Simulation summary

crystal	symmetry	case	functional	result
Bi3GaSe3Te3	-	two-dimensional structure, in the Bi3SbSe3Te3 lattice	PBE	nearest-neighbor distance averaged over all atoms 2.845 angstrom; height difference Δz between the highest and lowest atoms 7.294 angstrom; mean Ga-site bond distance (CN = 6) 3.035 angstrom
hexagonal lanthanum oxysulphide	P-3m1	(0001) in-plane biaxial strain of +0.75%	PBEsol	computed direct gap E_g,dir 3.114 eV